{"formula": "clean TiN(100) versus NH2/NH-terminated amorphous Si3N4 (4.3 and 4.3 nm⁻², respectively)", "case": "initial uptake of RuO4 after the inhibitor acetylacetone (enol) (100 Pa; a layer with a one-molecule gap in each cell wherever it stays), precursor pressure of 10 Pa", "xc": "transition-state theory on optB88-vdW//r2SCAN+rVV10 (no better than guessing on published processes)", "remark": "r2SCAN+rVV10 missed its lab check on sticking probabilities; first steps on ideal surfaces, not a film's selectivity; one patch of a glass that a learned potential made; the slab has a lower form; this approach missed its lab check on selectivity; uptake on TiN(100) is rough", "log10 of the uptake rate on TiN(100) over that on Si3N4 at 150 °C": 0.6}